{"compound": "orthorhombic BaHgSe2", "space_group": "No. 62", "method": "r2SCAN", "magnetic moment per atom [μB per atom]": 0.00}